First-principles data

Crystal  Theory  Remark  Thermodynamic threshold (T = 0 K) [eV]
gas-phase dissociative ionization e⁻ + GaMe3(OH2) → GaMe2(OH2)⁺ + CH3 + 2 e⁻  PBE0-D3(BJ)//ωB97X-D3(BJ)  not checked against measurements  8.27
the gas-phase dissociative electron attachment e⁻ + SiH2(NEt2)2 → SiH(NEt2)2⁻ + H  ωB97M-V//ωB97X-D3(BJ)  not checked against measurements  2.80
F-loss channel forming MnOF⁻ in DEA to gaseous MnOF2  r2SCAN-D4//ωB97X-D3(BJ)  not checked against measurements; the double hybrid and the other functionals disagree  2.45
gas-phase dissociative ionization e⁻ + SiH2(nPr) → SiH(nPr) + H⁺ + 2 e⁻  CCSD(T)//ωB97X-D3(BJ)  not checked against measurements  16.45